Calculated properties

Within PET-OMAD-S (machine-learned potential), orthorhombic GaB3P2Sb2 in Amm2, #38 is found to have a volume of 16 Å³ per atom. orthorhombic Zr-Au compound ZrAu3 in Pmmn, #59 (-3% biaxial strain in the (010) plane) was studied in EAM (force field) (remark: doubtful: it relaxed to a cell whose proportions differ from the given one's by over 8%), where its volume equals 19 Å³ per atom. CsK4LiBi2 in P3m1 was studied in PBEsol, where its energy of formation equals -0.3 eV per atom. α-Fe was studied in WC, where its density of states within about 0.2 eV of the Fermi level equals 0.964 states/eV per atom, its mean Fermi velocity equals 4.561 10⁵ m/s, its spin polarisation near the Fermi level equals 36.70 % and its largest spin moment on one atom equals 2.059 μB. Measurements on Fe (Im-3m) find an ordered moment of 2.18 μB (for Fe, net of 3d and 4s parts, neutron diffraction).